Compound  Space group  Case  Method  Remark  Result  expt.
orthorhombic TaHfW2N4  Pmm2, #25  Pmm2-ordered, unlike-pair fraction 22%  PET-MAD-S 1.6 (machine-learned potential)  -  E − E(Pmm2 order, 44% unlike pairs) 50.59 meV/atom  -
YNiC2  Amm2  -2% biaxial strain in the (001) plane  DFT-r2SCAN  -  average volume per atom 11.8 Å^3/atom  -
monoclinic ordered Hf0.25Zr0.75C  C2/m, #12  -  DFT-PBE  -  shortest center-to-vertex distance in the Zr coordination polyhedron 2.347 Å; maximum first-shell Zr–neighbour separation r_max 2.359 Å  -
tetragonal K5NBr2  P4/mmm, #123  under an applied pressure of 0.5 GPa  DFT-PBE  doubtful  DOS within ~0.2 eV of EF 0.174 states/eV per atom  -
tetragonal ordered Hf0.5Ti0.5O2  P-4m2, #115  -  DFT-PBEsol  -  softest optical mode frequency at q = 0 (negative if unstable) -140.6 cm-1  -
hexagonal ordered In0.5Ga0.5S0.5Se0.5  P-6m2, #187  -3% axial strain in the [1-100] direction  PET-OMat-S+D3(BJ) (machine-learned potential)  -  E_strained − E_unstrained 4.932 meV/atom; uniaxial stress σ (positive in tension) -2.131 GPa  -
tetragonal ordered Ta0.5Nb1.5CN  I4/mmm, #139  under biaxial strain of -1.5% in the (001) plane  DFT-PBEsol  doubtful  E_strained − E_unstrained 13.13 meV/atom  -
monoclinic ordered Ta0.75Nb0.25C  P2/c, #13  -  DFT (LDA)  doubtful: it includes the strain energy of another functional's geometry  relative energy E_rel (reference: I4/mmm ordering) -0.644 meV/atom  -
monoclinic PbSi3C2Ge2  Cm, #8  -  DFT-PBE  -  average Pb-site bond length (first coordination sphere) 2.465 Å  -
CaCu5-type LaCo5  -  -  DFT-PBEsol  -  cell length a 4.945 Å; c 3.937 Å; ρ 8.637 g cm⁻³; average distance from each atom to its closest neighbor 2.502 Å; shortest center-to-vertex distance in the Co coordination polyhedron 2.431 Å; maximum first-shell Co–neighbour separation r_max 2.472 Å  a = 5.105, c = 3.966 Å, density = 8.05 g/cm³ (CaCu5 type)
monoclinic CoCrGe2  P2_1, #4  -3% axial strain in the [001] direction  DFT-PBE  -  maximum first-shell Co–neighbour separation r_max 2.975 Å; average transverse strain 0.972 %  -
TiGeSi  F222  -  DFT (LDA)  -  DOS within ~0.2 eV of EF 0.363 states/eV per atom  -